Calculations on cubic Co1 Ga1 Ni1 Zn1 in F$\bar{4}$3m, No. 216 with r2SCAN yield a magnetic moment per atom of 0.0 μB/atom. Calculations on tetragonal Mn6 Ni1 Rh1 in P4/mmm, No. 123 with r2SCAN yield a logarithmic derivative of the magnetic moment with respect to volume of 0.68 and a bulk modulus of 115 GPa. With r2SCAN+rVV10, we obtain for triclinic C$_{20}$H$_{20}$MnN$_6$O$_{10}$ in P$\bar{1}$, No. 2 a mean Bader effective charge Q$_B$ of Mn of 1.58 e, a mean Bader effective charge Q$_B$ of C of 0.38 e, a mean Bader effective charge Q$_B$ of O of -0.97 e, a mean Bader effective charge Q$_B$ of N of -0.78 e and a mean Bader effective charge Q$_B$ of H of 0.26 e. Calculations on orthorhombic Ag1 Ca1 Mg4 in Pmma, No. 51 with r2SCAN yield a minimum magnesium–silver bond distance d$_{min}$ of 2.71 Å and a minimum calcium–silver bond distance d$_{min}$ of 3.07 Å. With r2SCAN+rVV10, we obtain for monoclinic Sc2 Se6 Tl3 U1 in C2/m, No. 12 a conduction-band density-of-states effective mass of 2.2 m_0, an effective DOS N$_c$ (T = 300 K) of 8.4e+19 per cm³, an energy distance to the next-lowest conduction band with the same spin orientation of 0.01 eV, a hole effective mass m$_p$* of 13 m_0, a density-of-states mass m$_d$* for holes of 12 m_0 and a valence band effective density of states N$_v$ at 300 K of 1.1e+21 per cm³. Calculations on TlErTe2 in R-3m with r2SCAN+rVV10 yield an effective mass of conduction electrons within the a–b plane of 0.37 m_0 and a c-axis electron effective mass of 3.7 m_0. Calculations on rhombohedral Bi1 Na4 Np3 S8 in R$\bar{3}$m, No. 166 with r2SCAN yield a valence band effective density of states N$_v$ at 300 K of 2.3e+20 per cm³, a separation of the two highest valence bands in the VBM spin channel of 0.00 eV and a separation of the valence-band edges of the two spin channels of 1.87 eV. With r2SCAN, we obtain for tetragonal Mn2 Ti1 W1 in P4/mmm, No. 123 a minimum tungsten–manganese bond distance d$_{min}$ of 2.56 Å and a minimum titanium–manganese bond distance d$_{min}$ of 2.59 Å. Calculations on orthorhombic Ag4 Au5 Cu2 in Pbam, No. 55 with r2SCAN yield a mean Bader effective charge Q$_B$ of Cu of 0.31 e, a mean Bader effective charge Q$_B$ of Ag of 0.21 e and a mean Bader effective charge Q$_B$ of Au of -0.29 e. With r2SCAN+rVV10, we obtain for rhombohedral As1 Te3 in R$\bar{3}$m, No. 166 a spectral width of the indefinite-permittivity range of 0.00 eV and an average interband dielectric loss factor ε″ over the 800–2500 nm band of 33. Calculations on tetragonal Cl2 F4 Li1 V1 in I4/mmm, No. 139 with r2SCAN+rVV10 yield an effective mass of conduction electrons within the a–b plane of 8.8 m_0 and a c-axis electron effective mass of 1.5 m_0. Calculations on orthorhombic Ba4 Cu1 Pd3 in Pmm2, No. 25 with r2SCAN yield an absorption cross section per particle volume (C$_{abs}$/V) for a small sphere immersed in water, 400 to 700 nm of 19 μm²/μm³ and an absorption cross section per particle volume (C$_{abs}$/V) for a small sphere immersed in water, 700 to 1350 nm of 8.1 μm²/μm³. With r2SCAN+rVV10, we obtain for Cs2OsOCl5 in I4mm an average volume per atom of 28 Å³/atom. With r2SCAN+rVV10, we obtain for orthorhombic Br3 Ca2 Cl4 Rb3 in Immm, No. 71 a principal EFG component V$_{zz}$ at the Ca site of 1.10 ×10²¹ V/m², an EFG asymmetry parameter η at the Ca site of 0.33, a size of the Ca NMR quadrupolar coupling C$_Q$ of 1.08 MHz and a highest-frequency Ca NQR line of 0.229 MHz. Calculations on rhombohedral Al3 Mn1 Ta2 in R$\bar{3}$m, No. 166 with r2SCAN yield a ρ × λ (worst axis) of 29.7 ×10⁻¹⁶ Ω m². With r2SCAN+rVV10, we obtain for CoCrTe4 in P2/m a bulk modulus B$_0$ of 45 GPa.